initially bare cubic TaN(100), then modified (N replaced by O: 10.4 per nm²), recoil ejection of O from the surface, kick along the outward normal to the O atom, which has 2 O-Ta bonds to the surface and is outermost, 0.77 nm² cell at 0 K by r2SCAN molecular dynamics (remark: not checked against measurements) => outward kinetic energy left to the O once it has escaped (estimated after a recoil of 12.5 eV) 3.56 eV
aminated monoclinic HfO2(001) with 3.8 bridging NH2 per 100 Å² and 3.8 bridging OH per 100 Å², recoil ejection of O from the surface, kick along the outward normal to the O atom, which has 2 O-Hf bonds to the surface and lies 1.25 Å below the highest atom, 1.06 nm² cell at 0 K by r2SCAN molecular dynamics (remark: not checked against measurements) => outward kinetic energy left to the O once it has escaped (estimated after a recoil of 11.03 eV) 0.21 eV, outward kinetic energy left to the O once it has escaped (estimated after a recoil of 11.77 eV) 0.94 eV, outward kinetic energy left to the O once it has escaped (estimated after a recoil of 13.8 eV) 2.82 eV